First-principles data

* gas-phase dissociation isoprene⁺ → CH3CCH2 + C2H3⁺, parent molecule: 2-methyl-1,3-butadiene: ωB97M-V//ωB97X-D3(BJ) (remark: not checked against measurements) fragmentation energy at 0 K 4.68 eV
* O_i in a-InGaZnO4, at a site where it rests at charge 0 as a peroxide ion, with O bonded to Zn at 2.05 Å, Ga at 2.07 Å, and O bonded to Ga at 1.95 Å, Zn at 2.10 Å, In at 2.28 Å: DD-PBE0 (remark: a learned potential made the glass; not checked against measurements, and a related check on crystals missed; a single hole may be bound too weakly; one site in one model) acceptor level (-/0) below E_c 1.51 eV, double acceptor level (2-/-) below E_c 1.58 eV, acceptor level (-/0) above E_v 1.79 eV, double acceptor level (2-/-) above E_v 1.71 eV
* GaN, Co at an interstitial site (Co_{i}): r2SCAN cobalt Bader net charge at a total defect charge of +2 0.95 e, cobalt Bader net charge at a total defect charge of +1 0.56 e, cobalt Bader net charge at a total defect charge of 0 0.16 e
* NiYGe [#62], r2SCAN-optimized geometry with lattice parameters b < a < c: LAK + Boltzmann transport with a constant relaxation time (remark: the same calculation in r2SCAN missed its lab check on Hall coefficients for a constant mean free path) low-field Hall coefficient R_0 for H ∥ a at T = 295 K 6.15 ×10⁻¹⁰ m³/C, initial slope dρ_H/dB of the ordinary Hall resistivity for B ∥ b at 295 K (negative if electron-like) 0.163 ×10⁻¹⁰ m³/C, R_H (ordinary, B → 0, B ∥ c, T = 295 K, negative if electron-like) 3.21 ×10⁻¹⁰ m³/C, ordinary Hall coefficient R_0 in the weak-field limit at 295 K, averaged over directions (negative for electron-like carriers) 3.17 ×10⁻¹⁰ m³/C